First-principles data

Formula, Space group, System, Method, Remark, Result
Si, -, "C–Zn defect pair (C(Si)–Zn(Si)), charge -1, spin 1/2, about Cs symmetry, nucleus: Si with 4 Si at 2.36 to 2.38 Å, 2.37 Å from the atom with the most spin, mean of 2 alike", PBEsol on HSE06 geometries, -, Voronoi spin population of the atom 0.043 electrons
4H-SiC, -, "As–vacancy defect pair (As(Si)–V(Si)), 4H polytype, charge -2, spin 1/2, on the quasi-cubic site of Si and the quasi-cubic site of Si, about C1 symmetry, nucleus: Si with 4 C at 1.83 to 1.91 Å, 1.83 Å from the atom with the most spin", PBEsol on HSE06 geometries, -, Voronoi spin population of the atom 0.009 electrons
ferroelectric orthorhombic HfO2, -, "oxygen divacancy (V(O)–V(O)), charge +1, spin 1/2, on the O site with 3 Hf at a mean 2.10 Å and the O site with 4 Hf at a mean 2.18 Å, about C1 symmetry, nucleus: Hf with 6 O at 2.04 to 2.22 Å, 6.5 Å from the atom with the most spin", PBEsol on HSE06 geometries, the electron may be partly the host's own, Voronoi spin population of the atom 0.083 electrons
alpha-quartz SiO2, -, "As–Mg defect pair (As(Si)–Mg(Si)), charge 0, spin 1/2, about C1 symmetry, nucleus: Si with 4 O at 1.61 to 1.63 Å, 3.77 Å from the atom with the most spin", HSE06, "HSE06, which gave the structure, may spread the hole too far", Voronoi spin population of the atom 0.001 electrons; s-projected spin magnetization within the atom's PAW sphere -0.002 electrons; spin-up minus spin-down p occupation in the atom's PAW sphere -0.002 electrons; atomic d spin population ρ_d (PAW sphere) 0.003 electrons
beta-Si3N4, P63/m, "Si-site Fe (Fe(Si)), charge -2, spin 2, about Cs symmetry, nucleus: Si with 4 N at 1.66 to 1.76 Å, 3.14 Å from the atom with the most spin, mean of 2 alike", r2SCAN on HSE06 geometries, -, Voronoi spin population of the atom 0.013 electrons
diamond-cubic Ge, Fd-3m, "vacancy of Ge next to interstitial F, at the measured lattice, charge -2, spin 1/2, about C1 symmetry, nucleus: F with 1 Ge at 1.80 Å, part of the defect, 2.6 Å from the atom with the most spin", PBEsol on HSE06 geometries, probably depends on the cell's size; sensitive to the k-mesh, Voronoi spin population of the atom 0.017 electrons